{"formula": "orthorhombic manganese aluminum boride Mn₃Al₂B₃", "sg": "Cmcm", "xc": "DFT-r2SCAN", "largest local moment [Bohr magnetons]": 2.46, "saturation magnetization [T]": 0.00, "magnitude of the spin polarization at the Fermi level [%]": 0.00, "ferromagnetic stabilization energy relative to the lowest competing magnetic order [meV per magnetic atom]": -130}